compound; space group; system; functional; remark; result; measured
AlWSe4; Cmmm; -; BEEF-vdW; without LO-TO splitting; highest zone-center phonon 341 cm-1; -
Ti8CoPd3; P4/mmm; +1% biaxial strain in the (110) plane; MACE-MPA-0 (machine-learned potential); -; volume 15.7 Å³/atom; -
iron monoboride; Cmcm; -; LDA; -; magnetic moment 0.53 μB/atom; FeB (Pnma): saturation moment per atom = 0.56 μB (extrapolated to 0 K)
RhIrMoTa; Pmmm; -; rev-vdW-DF2; doubtful; mean Fermi velocity 5.517 10⁵ m/s; -